Calculated properties

| Crystal | Space group | Method | Ce site magnetic moment without the 4f moments on Sm [μB] |
|---|---|---|---|
| Tl$_3$CeSm$_2$S$_6$ (thallium cerium samarium sulfide) | C2/m | r2SCAN+rVV10 | 0.99 |
| Na$_3$Ce$_2$SmS$_6$ (sodium cerium samarium sulfide) | C2/m | r2SCAN | 0.99 |